Calculated properties

Ce2Ir3PdSi4 (space group P-4m2), at 5 GPa by DFT (PBEsol) → magnetic moment per atom 0.05 μB per atom
LaAu₃Al₂ (space group P6/mmm) by HSE06 hybrid DFT → calculated band gap Eg 0.00 eV
Ba2Y2O5 (space group C2/m), on the lattice of Ba2Sc2O5 by HSE06 hybrid DFT → optical absorption threshold at 10 per micron 5.910 eV, reflectance R at λ = 589 nm 10.40 %, real refractive index (589 nm) 1.952, optical constant k at λ = 589 nm 0.000, real refractive index (193 nm) 2.528, optical constant k at λ = 193 nm 0.309
InBr (space group Cmcm), -4.5% biaxial strain in the (010) plane by r2SCAN meta-GGA → ΔE vs. the undeformed cell 15.98 meV/atom, avg. in-plane stress (+ = tension) -1.761 GPa
CaIn2SrCl6 (space group R3) by PET-OMAD-S (machine-learned potential) → elastic tensor component C44 10.93 GPa, Poisson's ratio from the Hill-averaged bulk and shear moduli 0.346, longitudinal acoustic velocity (polycrystalline average) 3.125 km s⁻¹, transverse acoustic velocity vT in polycrystalline form 1.516 km s⁻¹, θD^el 161.5 K
Ba3Hf2O7 (space group I4/mmm) by LAK → calculated band gap Eg 4.22 eV
PtS2 (space group P63mc) by MVS → calculated band gap Eg 1.32 eV [experimental value: PtS2 (P-3m1): band gap = 0.95 eV (layer-type structure)]
Ta₃NbO₁₀ (space group Cm), at 8 GPa by optB88-vdW (remark: doubtful: the cell's symmetry or starting geometry may have kept it from a lower structure) → hole effective mass (harmonic mean over directions) 2.621 m_0
In₃GaAl₂As₆ (space group Cm), +2.4% biaxial strain in the (001) plane by TPSS (remark: doubtful: the gap is so narrow that the bands may be inverted) → electron effective mass 0.03 m_0
Ag2UF8 (space group I4/mmm) by DFT (PBEsol) → θD^el 130.3 K
WAu₄ (space group I4/mmm) by PBEsol+SOC → cell volume per atom 16.5 A^3/atom
Sb₄N₆O (space group Pnnm) by DFT (PBEsol) → cell volume per atom 21.4 A^3/atom
Cs3Bi (space group P63/mmc) by r2SCAN meta-GGA → density 4.272 g cm⁻³, mean distance to the closest neighbouring atom 3.939 angstrom, lattice parameter a 6.757 angstrom, length of lattice vector c 11.95 angstrom, avg. 1NN shell distance (Cs site) 4.282 angstrom [experimental value: Cs3Bi (cubic, Fd-3m): density = 5.01 g/cm³ (calculated from crystal structure)]
Co (space group P4₁32), -3% biaxial strain in the (110) plane by HSE06 hybrid DFT → calculated band gap Eg 0.00 eV [experimental value: unstrained Co (P63/mmc): band gap = 0 eV (a metal, no gap)]
InGa₂S₃ (space group C2/m) by optPBE-vdW → enthalpy of formation -0.66 eV per atom
β-SrGeP₂O₈ by HSE06 hybrid DFT → calculated band gap Eg 6.48 eV